Simulation summary

TiFeRuSi (titanium iron ruthenium silicide) (space group No. 129), (001) face, spin-unpolarized / r2SCAN / surface energy: 3.08 J/m²
Gd<sub>2</sub>CuTiO<sub>6</sub> (gadolinium copper titanium oxide) (space group No. 11) / r2SCAN+U / bulk modulus: 172 GPa
4H-SnSe<sub>2</sub> / r2SCAN+rVV10 / net moment: 0.00 μB per atom
Sc3Ge2SbTe8 (space group Cm) / r2SCAN+rVV10 (remark: without LO-TO splitting) / top optical phonon: 233 cm⁻¹
Bi<sub>2</sub>PdGeSb<sub>2</sub>O<sub>12</sub> (space group No. 149) / r2SCAN+rVV10 / energy of formation: -1.45 eV per atom
RaBa<sub>2</sub>SrCe<sub>3</sub>ThAs<sub>8</sub> (space group No. 12), temperature: 600, bands: hse06, carriers: holes, doping: 19 / AMSET without the carriers' screening of phonons (r2SCAN's bands fitted to HSE06's, with spin-orbit coupling) / Seebeck coefficient with 10¹⁹ holes per cm³ at 600 K by AMSET: 501 μV/K / peak power factor with holes at 600 K by AMSET: 20.2 μW/(cm K²) / peak power factor with holes at 600 K by AMSET along the best axis: 20.9 μW/(cm K²) / ratio of the best axis's peak power factor with holes at 600 K by AMSET to the worst axis's at that doping: 1.1 / peak figure of merit with holes at 600 K for an assumed lattice: 0.75
Bi<sub>8</sub>TiF<sub>6</sub> (bismuth titanium fluoride) (space group No. 1), (011) face / r2SCAN (remark: perhaps lowered by a distortion) / surface energy: 0.12 J/m²
BaCdSnP<sub>2</sub> (barium cadmium tin phosphide) (space group No. 166), temperature: 600, bands: hse06, carriers: holes, doping: 19 / AMSET without the carriers' screening of phonons (r2SCAN's bands fitted to HSE06's, with spin-orbit coupling) / Seebeck coefficient with 10¹⁹ holes per cm³ at 600 K by AMSET: 394 μV/K / peak power factor with holes at 600 K by AMSET: 15.5 μW/(cm K²) / peak power factor with holes at 600 K by AMSET along the best axis: 21.3 μW/(cm K²) / ratio of the best axis's peak power factor with holes at 600 K by AMSET to the worst axis's at that doping: 4.9 / peak figure of merit with holes at 600 K for an assumed lattice: 0.68
La<sub>2</sub>InN<sub>3</sub> (lanthanum indium nitride) (space group No. 15) / r2SCANh / energy of formation: -1.02 eV per atom
Ag2HgSiTe4 (space group Pmn21) / r2SCAN / energy of formation: -0.14 eV per atom
ZrSn2O6 (space group Pca21) / HSE06 / lattice thermal conductivity in its best direction at 300 K by the Boltzmann equation in HSE06: 14.17 W/(m K)
Na<sub>2</sub>BiInSe<sub>4</sub> (sodium bismuth indium selenide) (space group No. 13) / r2SCAN, of the electrons alone, at long wavelengths / birefringence: 0.503 / refractive index: 3.271
Zn(NO<sub>3</sub>)<sub>2</sub> (space group No. 148) / HSE06+D3 / energy of formation: -0.53 eV per atom [measured: Zn(NO3)2 (Pa-3): formation enthalpy = -483.7 kJ/mol (298 K)]
YCu3S3 (space group R-3) / r2SCAN / volume: 17.5 Å³ per atom
Co4AlB4 (space group Immm) / r2SCAN / volume: 8.4 Å³ per atom
CaV<sub>3</sub>O<sub>8</sub> (calcium vanadium oxide) (space group No. 11) / r2SCAN+U / largest atomic moment: 0.64 μB / magnetisation: 0.00 T / lead of parallel spins over the best other order: -20 meV per magnetic atom
beta1-Ni<sub>3</sub>Si / r2SCAN / mean linear thermal expansion at 300 K in the full quasi-harmonic approximation by r2SCAN: 11.8 10⁻⁶/K / share of the positive part of the expansion at 300 K that modes with a negative Grüneisen parameter cancel, by r2SCAN: 0.00 % / product of Young's modulus and the square of r2SCAN's mean linear expansion at 300 K: 37.3 J/(m³ K²) [measured: linear thermal expansion coefficient = 9 10⁻⁶/K (300 K)]
Sr<sub>5</sub>Ca<sub>4</sub>MgTe<sub>10</sub> (strontium calcium magnesium telluride) (space group No. 166), gap: HSE06 / Meep, on r2SCAN with the gap of HSE06 / mask's difference in best focus between two pitches: 5.8 nm / contrast of the mask's dense lines: 96.3 %
BiScS<sub>3</sub> (bismuth scandium sulfide) (space group No. 11) / HSE06 / calculated band gap: 1.88 eV
B5CN4 (space group R3m), (11-23) surface / r2SCAN / surface energy: 2.78 J/m²
TaNb<sub>2</sub>O<sub>3</sub> (tantalum niobium oxide) (space group No. 123) / r2SCAN / resistivity at 300 K of a square wire 8 nm wide in r2SCAN: 34.4 μΩ cm
Rh2SiP2Te (space group P21) / HSEsol / net moment: 0.00 μB per atom
SbTe<sub>4</sub> (space group No. 11) / G0W0 from r2SCAN / lifetime of electrons at 2 eV by G0W0: 7.9 fs / inelastic mean free path of electrons at 2 eV by G0W0: 5.5 nm / inelastic mean free path of electrons at 5 eV by G0W0: 3.8 nm / lifetime of holes at 2 eV by G0W0: 6.6 fs / inelastic mean free path of holes at 2 eV by G0W0: 5.3 nm
Sc<sub>3</sub>Mg<sub>10</sub>N<sub>2</sub> (scandium magnesium nitride) (space group No. 166) / r2SCAN / volume: 19.8 Å³ per atom
CdZn<sub>2</sub>Ge<sub>3</sub>As<sub>2</sub>P<sub>4</sub> (space group No. 43) / r2SCAN / volume: 21.6 Å³ per atom
Tb<sub>2</sub>O(SeO<sub>3</sub>)<sub>2</sub> (space group No. 138) / r2SCAN / density: 6.66 g/cm³ / energy above competing phases: -29 meV/atom
Mg<sub>4</sub>VO<sub>5</sub> (magnesium vanadium oxide) (space group No. 139), (001) face / r2SCAN+U / surface energy: 1.10 J/m²
Bi2NiMnO6 (space group P21/c) / r2SCAN+U / bulk modulus: 143 GPa
Ti<sub>4</sub>NbCN<sub>4</sub> (space group No. 186) / r2SCAN with the coupling to phonons / Sommerfeld coefficient γ in r2SCAN: 19.64 mJ/(mol K²)
Cs<sub>2</sub>YBiTe (cesium yttrium bismuth telluride) (space group No. 57) / HSE06 / calculated least direct gap: 1.54 eV / calculated band gap with spin-orbit coupling: 1.36 eV
ScCrS3 (space group P6322) / r2SCAN, without spin-orbit coupling, averaged at 300 K, over all directions / mean hole mass: 0.91 mₑ
ScGe (scandium germanide) (space group No. 63) / r2SCAN / volume: 19.1 Å³ per atom